Calculated properties

Compound; Space group; System; Functional; Remark; Quadrupole coupling eQVzz/h of ⁹¹Zr [MHz]; Net spin on the atom (in its Voronoi cell) [electrons]
monoclinic ZrO2; P21/c; point defect Bi(Zr), charge 0, spin 1/2, about C1 symmetry, nucleus: Zr with 7 O at 2.05 to 2.28 Å, 3.95 Å from the atom with the most spin; DD-PBE0 on HSE06 geometries; this charge is never the stable one; -23.5; 0.007